compound	space group	system	functional	result
Fe2Pd5Pt	I4/mmm	-	DFT (LDA)	volume 13.7 Å³ per atom
La3Pd2Si2N3	I4/mmm	(100) surface, 7.7 Å film	vdW-DF3-opt2	work function 3.23 eV
AuAg₃Se₂(10-10) slab	R32	4.2-Å-thick slab	DFT-HSE06	ionization potential 5.73 eV
V7Pt	I4/mmm	(100) surface, 6.3 Å film	r2SCAN+SOC	density of states within about 0.2 eV of the Fermi level 1.297 states/eV per atom
MgIn2	I4/mmm	-	DFT-PBEsol	density of states within about 0.4 eV of the Fermi level 0.433 states/eV per atom
Au₄RhY₅(110) slab	P4/mmm	7.5-Å-thick slab	DFT-PBEsol	surface energy 1.13 J/m²
Nb₂Ti₃C₄	C2/m	-	HLE17	density of states within about 0.4 eV of the Fermi level 0.403 states/eV per atom
PtTeCl2	P-1	-	GLLB-SC	theoretical band gap 1.98 eV